Formula  Symmetry  System  Functional  Result
CsScC2S6  R-3  on the lattice of CsAlC2S6  r2SCAN  minimum optical phonon frequency ω_min at the Γ point (imaginary modes negative) -47.73 cm-1; average high-frequency dielectric constant 5.050; directionally averaged long-wavelength refractive index 2.247
MgSnN2  I-42d  -  PET-OMAD-S (machine-learned potential)  elastic constant C44 88.61 GPa; polycrystalline Poisson's ratio ν (Hill average) 0.298; vL (polycrystal) 6.333 km/s; polycrystalline transverse sound velocity 3.399 km/s; θD from elastic constants 469.4 K
Ca3S2Te  P-3m1  -1.5% biaxial strain in the (0001) plane  r2SCAN  mean atomic volume 25.6 Å3/atom
Sc3Sn  P63/mmc  -  r2SCAN  N(E) within ~0.2 eV of EF 1.642 states/eV per atom